Calculated properties

HgTl2PbBr4 (C2/m) | SCAN0 | calculated band gap 3.34 eV
MoCo5 (Cmmm), at the lattice parameters of MoPd5 | GGA-PBEsol (remark: doubtful) | mean distance to the nearest neighbour 2.733 Å | mean distance from the Co site to its 12 nearest neighbours 2.742 Å
ordered Rb0.5K0.5O3 (C2/m) | GGA-PBEsol | density of states within about 0.2 eV of the Fermi level 1.551 states/eV per atom
SrInGeH (P3m1) | SevenNet-0 (machine-learned potential) (remark: without LO-TO splitting) | highest zone-center phonon 736 cm⁻¹
SrHgSn (P63mc), ε_[0001] = -1%, uniaxial | HSE06 (remark: without LO-TO splitting) | highest zone-center phonon 141 cm⁻¹
ScZn2 (Cmmm) | r²SCAN | formation energy -0.42 eV per atom
Hf2Sn (I4/mmm) | LDA | volume 20.5 Å³ per atom
Ti4CAs2N (P-3m1) | GGA-PBEsol | formation energy -1.22 eV per atom
Pb2CdSnSe4 (P2/m) | HISS | calculated band gap 0.00 eV
monoclinic Bi2O3, 5 GPa | GGA-PBEsol | lowest optical phonon at the zone centre (negative if imaginary) 43.55 cm⁻¹ | mean electronic relative permittivity 7.233 | long-wavelength refractive index (mean over directions) 2.689; vs experiment: Bi2O3 (P21/c) at ambient pressure: refractive index 2.48 (at 580 nm)
scheelite LuNbO4 | r²SCAN | hole mass (harmonic mean over directions) 2.052 m_e
A15 V3Au, (001) biaxial strain, ε = -2.4% | MACE-MPA-0 (machine-learned potential) (remark: without LO-TO splitting) | highest zone-center phonon 233 cm⁻¹